Simulation summary

rev-vdW-DF2//r2SCAN+rVV10 gives the removal of one surface atom as SiCl2(g) on Si(111) bearing one Cl per top Si atom, following adsorption of 10.4 Cl per nm² (1.15 nm² cell) (remark: not checked against measurements; a rebuilt layer, which a real surface needn't reach; an upper bound) an energy required for removal at the least strongly held site found, any ligands being taken from the surface of 2.99 eV.